{"compound": "clean TiN (100) facet", "system": "H2 adsorbed on a full inhibitor layer of 1,2,4-triazole (bound by triazole → C2H2N3* + ½ H2; 5.6 per nm²), 1.78 nm² cell", "method": "transition-state theory on rev-vdW-DF2//r²SCAN+rVV10", "remark": "r2SCAN+rVV10 missed its lab check on layers' densities and losses", "log10 of the rate constant of molecular desorption in s⁻¹ (350 °C)": 13.0, "log10 of the rate constant of molecular desorption in s⁻¹ (450 °C)": 12.9}
{"compound": "clean Ru(0001)", "system": "bis(acetylacetonato)dicarbonylruthenium adsorbed on a full inhibitor layer of butanethiol (bound by BuSH → C4H9S* + ½ H2; 5.7 per nm²), less one molecule per cell,, 1.57 nm² cell", "method": "transition-state theory on rev-vdW-DF2//r²SCAN+rVV10", "remark": "not checked against measurements; with estimated vibrations", "log10 of the rate constant of molecular desorption in s⁻¹ (150 °C)": 12.0}
{"compound": "bare Cu(111)", "system": "tetraisopropoxohafnium adsorbed on a full inhibitor layer of acetic acid (bound by AcOH → C2H3O2* + ½ H2; 6.7 per nm²), less one molecule per cell,, 1.48 nm² cell", "method": "transition-state theory on rev-vdW-DF2//r²SCAN+rVV10", "remark": "not checked against measurements; with estimated vibrations", "log10 of the rate constant of molecular desorption in s⁻¹ (150 °C)": 12.7}
{"compound": "Si(100)-(2×1), with one NH2 and one H on each dimer, and every NH2 on the same side of the row", "system": "tetrakis(dimethylamido)hafnium adsorbed on a full inhibitor layer of butanethiol (bound by BuSH + NH2* → C4H9S* + NH3; 3.4 per nm²), 1.18 nm² cell", "method": "transition-state theory on r²SCAN+rVV10", "remark": "not checked against measurements; with estimated vibrations", "log10 of the rate constant of molecular desorption in s⁻¹ (150 °C)": 12.6}
{"compound": "low-cristobalite SiO₂(101) carrying 4.9 surface-bound OCH₃ species per nm²", "system": "Mo(CO)6 adsorbed, 1.63 nm² cell", "method": "transition-state theory on HSE06-D3(BJ)//r²SCAN+rVV10", "remark": "not checked against measurements; a lower, reacted state exists", "log10 of the rate constant of molecular desorption in s⁻¹ (150 °C)": 11.9, "log10 of the rate constant of molecular desorption in s⁻¹ (250 °C)": 12.9}
{"compound": "amorphous HfO₂ with 6.7×10¹⁴ OH/cm²", "system": "tetrakis(dimethylamido)hafnium adsorbed on a full inhibitor layer of 1-octanethiol (bound by OctSH + OH* → C8H17S* + H2O; 4.2 per nm²), 1.19 nm² cell", "method": "transition-state theory on HSE06-D3(BJ)//r²SCAN+rVV10", "remark": "not checked against measurements; one patch of a glass that a learned potential made; with estimated vibrations", "log10 of the rate constant of molecular desorption in s⁻¹ (150 °C)": 12.7}
{"compound": "bare W(110)", "system": "tricarbonyl(cycloheptatriene)molybdenum adsorbed on a full inhibitor layer of 3-hexyne (bound by hexyne → C6H9* + ½ H2; 3.4 per nm²), less one molecule per cell,, 1.48 nm² cell", "method": "transition-state theory on rev-vdW-DF2//r²SCAN+rVV10", "remark": "not checked against measurements; it binds more strongly between the inhibitors; with estimated vibrations", "log10 of the rate constant of molecular desorption in s⁻¹ (150 °C)": 11.9}